Simulation summary

DFT-r2SCAN gives tetragonal CaPdIn6 (P4/mmm) an absorption of a small sphere in water (400 to 700 nm) of 11 μm²/μm³ and an absorption of a small sphere in water (700 to 1350 nm) of 4.6 μm²/μm³.